First-principles data

amorphous In-Ga-Zn oxide (In:Ga:Zn = 3:1:2), O atom (bonded to 2 In and 2 Zn; 3.36 Å from the defect) at interstitial H (charge +1; as a hydroxyl; nearest metals Zn at 2.4 Å, Zn at 2.5 Å, Zn at 2.7 Å, Zn at 2.8 Å and Ga at 3.1 Å) by HSE06 on r²SCAN geometries (remark: such values missed their lab check; a learned potential made the glass; the sign means little, as η is near 1) → ¹⁷O quadrupole coupling C_Q (eQV_zz/h) 2.25 MHz
a-InGaZnO (In:Ga:Zn = 1:2:1), O atom (bonded to 1 In and 2 Ga; 2.82 Å from the defect) at an O vacancy holding one H (charge -1; as H on metal; the missing O was bonded to 1 In, 1 Ga and 1 Zn; nearest metals Zn at 1.7 Å, Ga at 1.9 Å, In at 2.6 Å, Ga at 3.0 Å and Ga at 3.4 Å) by LAK on r²SCAN geometries (remark: such values missed their lab check; a learned potential made the glass; it may ionize in a larger cell; metals trap two of the electrons, and in HSE06 such forms are almost never as stable as charge +1) → ¹⁷O quadrupole coupling C_Q (eQV_zz/h) 4.89 MHz
amorphous oxide of Ga and Zn in the atomic ratio 2:1, O atom (bonded to 1 Ga and 2 Zn at 1.90 to 1.91 Å), defect-free, melt-quenched sample 6 by HSE06 on r²SCAN geometries (remark: such values missed their lab check; a learned potential made the glass) → ¹⁷O quadrupole coupling C_Q (eQV_zz/h) 5.77 MHz
amorphous oxide of In and Zn in the atomic ratio 1:2, O atom (bonded to 2 In and 2 Zn; 3.16 Å from the defect) at interstitial H (charge -1; as a hydroxyl; nearest metals Zn at 2.5 Å, Zn at 2.6 Å, Zn at 2.7 Å, Zn at 2.8 Å and Zn at 2.9 Å) by HSE06 on r²SCAN geometries (remark: such values missed their lab check; a learned potential made the glass; it may ionize in a larger cell; metals trap two of the electrons, and in HSE06 such forms are almost never as stable as charge +1; includes a lasting rearrangement of the glass; the sign means little, as η is near 1) → ¹⁷O quadrupole coupling C_Q (eQV_zz/h) -3.29 MHz